| Compound | Symmetry | Case | Method | Remark | EA [eV] |
|---|---|---|---|---|---|
| MgZnHF$_3$(110) slab | Cmcm, No. 63 | t$_{film}$ = 9.0 Å | DFT (PBEsol) | - | 2.52 |
| BiSbSeTe$_2$ | R3m, No. 160 | two-dimensional crystal, 2-layer | HSEsol | doubtful | 4.42 |
| ordered Cs$_{0.5}$Li$_{0.5}$Br(100) slab | P4/nmm, No. 129 | t$_{film}$ = 15.7 Å | SCAN | - | 1.35 |
| ZrSSe | P3m1, No. 156 | two-dimensional crystal, 2-layer | PBE+D3(BJ) | - | 5.22 |
| rhombohedral BiI$_3$ | - | two-dimensional crystal, 2-layer | DFT (LDA) | - | 4.36 |
| MgI$_2$ | - | tellurium at the iodine position ($\mathrm{Te_{I}}$) in a sheet, 1/24 substitution | hybrid DFT (HSE06) | - | 5.71 |
| ordered Sn$_{0.5}$Si$_{0.5}$O$_2$(100) slab | P-42$_1$m, No. 113 | t$_{film}$ = 4.5 Å | DFT (PBE) | - | 5.11 |
| SnPtS$_4$(110) slab | Imma, No. 74 | t$_{film}$ = 10.2 Å | DFT (PBEsol) | - | 5.25 |
| Al$_3$N$_2$As | - | thin film exposing the (100) face, about 10 Å thick, orientation given in the ordered crystal's axes, with phosphorus in place of the outermost arsenic | DFT (PBE) | - | 3.84 |
| Ga$_3$As$_2$Sb(010) slab | Cc, No. 9 | t$_{film}$ = 7.1 Å | HSE06@PBE | - | 3.62 |
| Ga$_3$P$_2$As(010) slab | Imm2, No. 44 | t$_{film}$ = 17.5 Å | DFT (PBEsol) | - | 4.30 |
| ordered SnS$_{1.4}$Se$_{0.6}$ | - | two-dimensional crystal | DFT (PBEsol) | doubtful | 5.25 |